{"formula": "tetragonal ScAlGa", "sg": "I4/mmm, tetragonal", "xc": "DFT (LDA)", "density of states within about 0.2 eV of the Fermi level [states/eV per atom]": 0.494}
{"formula": "cubic CuPbBi", "sg": "F-43m, cubic", "case": "external pressure of 3 GPa", "xc": "r2SCAN+SOC", "density of states within about 0.2 eV of the Fermi level [states/eV per atom]": 0.295, "mean Fermi velocity [10⁵ m/s]": 5.114}
{"formula": "NbV2Au3", "sg": "P4/mmm", "xc": "OFR2", "density of states within about 0.2 eV of the Fermi level [states/eV per atom]": 1.077}
{"formula": "orthorhombic Pt2Ge3SeTe4", "sg": "Imm2, orthorhombic", "xc": "DFT (LDA)", "density of states within about 0.2 eV of the Fermi level [states/eV per atom]": 0.439}